formula; space group; system; measured; theory; remark; result
HfMn2O6; P-31m; -; -; HSE06; not the ground state; heat of formation -2.3 eV atom⁻¹
BaReN3; Cmcm; on the lattice of BaMnN3; -; PBEsol; -; computed band gap 0.0 eV
HgSb2Se2Cl2; C2/m; -; -; optB88-vdW; -; V/N 27 A^3/atom
SrYAl2Ga2; Imm2; -; -; vdW-DF2; -; V/N 23 A^3/atom
SrAlO3; Pm-3m; -; -; OFR2; -; V/N 11 A^3/atom
RuCuZnSn; F-43m; -; -; HSE06; doubtful: differences from other cells or methods may come from unequal k-meshes, smearings or other settings; bulk modulus B_0 151 GPa
W2TiC2Si; Cm; -; -; HSEsol+SOC; -; electronic density of states near the Fermi level (within about 0.2 eV) 0.149 states/eV per atom
Ni2In2Sb; P-3m1; on the lattice of Au2In2Sb; -; PBEsol+DMFT; -; "largest long-lived d-shell local moment in the paramagnetic state 0.077 μB; max. d-shell μ_inst 0.966 μB; effective mass enhancement 1.302"
LiCdCl3; Pm-3m; -; -; PBEsol; -; V/N 27 A^3/atom
In4GaPSb4; R3m; -; -; PBEsol; -; Debye characteristic temperature from elastic data 214.2 K
AuLaO2; R-3m; -; -; LDA; -; computed lowest direct bandgap 2.514 eV
Hf6NiSb2; P-62m; on the lattice of Hf6NiGa2; -; HSE06; -; electronic density of states near the Fermi level (within about 0.2 eV) 0.391 states/eV per atom
Sc2Se; P63mc; -; -; MACE-MPA-0 (machine-learned potential); -; heat of formation -1.0 eV atom⁻¹
K2SnGeBr6; R3; -; -; MACE-MPA-0+D3(BJ) (machine-learned potential); -; bulk modulus B_0 20 GPa
AgCu2AsTe4; I-42m; -; -; MACE-MPA-0 (machine-learned potential); -; "single-crystal elastic constant C44 11.59 GPa; Voigt-Reuss-Hill Poisson ratio ν_VRH 0.377; longitudinal acoustic velocity (polycrystalline average) 3.079 km/s; shear sound speed (polycrystalline) 1.369 km/s; Debye characteristic temperature from elastic data 149.9 K"
Ti2PdN; R-3m; -; -; PET-OMat-S (machine-learned potential); -; lowest q = 0 optical phonon frequency ν_opt (minus sign if imaginary) 80.50 1/cm
TaNi2Ag; P4/mmm; -; -; PBEsol; -; lowest q = 0 optical phonon frequency ν_opt (minus sign if imaginary) 106.1 1/cm
TaVW4Mo2; P-4m2; -; -; HSE06; -; electronic density of states near the Fermi level (within about 0.2 eV) 0.303 states/eV per atom
Hf2SSeTe2; Imm2; -; -; PBEsol; without LO-TO splitting; ω_max(Γ) 256 1/cm
MnAl; Pm-3m; -0.8% biaxial strain in the (110) plane; unstrained MnAl (τ, P4/mmm): ordered moment = 1.94 μB (for Mn); LDA; -; "electronic density of states near the Fermi level (within about 0.2 eV) 1.089 states/eV per atom; mean Fermi velocity ⟨v_F⟩ 2.698 10⁵ m/s; spin polarization ratio near the Fermi energy -82.23 %; largest local spin magnetic moment μ_spin 1.746 μB; mean in-plane stress σ_∥ (positive = tensile) -2.814 GPa"
PtPd6Cu; Fm-3m; -; -; SevenNet-l3i5 (machine-learned potential); -; "longitudinal acoustic velocity (polycrystalline average) 4.402 km/s; shear sound speed (polycrystalline) 2.077 km/s; Debye characteristic temperature from elastic data 281.6 K"
HfPt2S3Se3; Cm; -; -; r2SCAN+D3(BJ); -; "unit-cell edge length a 18.23 Å; lattice parameter b 3.642 Å; c-axis lattice parameter 5.823 Å; mass per unit volume 7.751 g/cm^3; ⟨d_NN⟩ 2.459 Å; cell angle beta (conventional cell) 91.96 °"
hexagonal Na3P; -; -; -; PBEsol; -; electron band mass 0.08 m0
Zn4Se3Te; Pmm2; -; -; SOGGA11-X; -; computed band gap 3.9 eV